Formula, Space group, Case, Theory, Result
tetragonal Zr4CoAg, P4/mmm, (110) surface, r2SCAN, electron work function 3.72 eV
B2 barium sulfide, -, (110) surface, r2SCAN+rVV10, γ_surf 0.70 J/m2